Experimentally, NaF (Fm-3m) has a zone-centre LO phonon of 434 cm⁻¹. When rock-salt NaF [Fm-3m] is calculated with HSE06+D3, the highest phonon at Γ with LO-TO splitting is 436 cm⁻¹ and the LO phonon at Γ is 436 cm⁻¹.
When Ti2AlC MAX phase [P63/mmc] is calculated with r2SCANh (remark: the same as without the splitting, since it is a metal in r²SCANh), the highest phonon at Γ with LO-TO splitting is 660 cm⁻¹.
When orthorhombic Li₂GeO₃ [Cmc2₁] is calculated with revPBE+D3, the highest phonon at Γ with LO-TO splitting is 876 cm⁻¹.
In experiments on GaN (F-43m), the zone-centre LO phonon is 92.1 meV, or 743 cm⁻¹ (zinc blende, single crystal, 300 K). We ran DFT (LDA) on zinc-blende GaN [F-43m] and found that its highest phonon at Γ with LO-TO splitting is 732 cm⁻¹ and its LO phonon at Γ is 732 cm⁻¹.
When wolframite-type MgWO₄ [P2/c] is calculated with PBE0, the highest phonon at Γ with LO-TO splitting is 947 cm⁻¹.
We ran HSEsol on layered perovskite Sr₂TiO₄ and found that its highest phonon at Γ with LO-TO splitting is 753 cm⁻¹.
Experiment gives RbI (Fm-3m) a zone-centre LO phonon of 105.12 cm⁻¹. When B1 RbI is calculated with revPBE, the highest phonon at Γ with LO-TO splitting is 86.9 cm⁻¹ and the LO phonon at Γ is 86.9 cm⁻¹.
In the lab, C (Fd-3m) shows a zone-centre LO phonon of 1332 cm⁻¹ (diamond). We ran PBE+D3 on cubic diamond (C) and found that its highest phonon at Γ with LO-TO splitting is 1306 cm⁻¹.
When Nb₂CAs MAX phase is calculated with vdW-DF2 (remark: the same as without the splitting, since it is a metal in vdW-DF2), the highest phonon at Γ with LO-TO splitting is 534 cm⁻¹.
When ilmenite CoTiO₃ is calculated with DFT-PBEsol (remark: the same as without the splitting, since it is a metal in PBEsol), the highest phonon at Γ with LO-TO splitting is 647 cm⁻¹.
In the lab, RbBr (Fm-3m) shows a zone-centre LO phonon of 127 cm⁻¹ (infrared reflectivity oscillator fit). We ran DFT-PBE on rock-salt RbBr [Fm3̄m] and found that its highest phonon at Γ with LO-TO splitting is 116 cm⁻¹ and its LO phonon at Γ is 116 cm⁻¹.
Measurements on SiC (F-43m) find a zone-centre LO phonon of 971 cm⁻¹ (3C, single crystal, 298 K, Raman). When 3C-SiC [F-43m] is calculated with revPBE, the highest phonon at Γ with LO-TO splitting is 936 cm⁻¹ and the LO phonon at Γ is 936 cm⁻¹.
We ran r2SCAN+D4 on cubic perovskite RbCoF₃ (remark: with PBEsol+U's ε∞) and found that its highest phonon at Γ with LO-TO splitting is 471 cm⁻¹.
When matlockite-type BiOBr is calculated with DFT-PBE (remark: it relaxed far from the starting structure), the highest phonon at Γ with LO-TO splitting is 493 cm⁻¹.
When calomel (HgCl) is calculated with DFT-r2SCAN, the highest phonon at Γ with LO-TO splitting is 282 cm⁻¹.
We ran PBEsol+U, on the crystal relaxed again in that, with a U of 2.8 eV on Cr on rock-salt CrN [Fm3̄m] and found that its highest phonon at Γ with LO-TO splitting is 634 cm⁻¹ and its LO phonon at Γ is 634 cm⁻¹.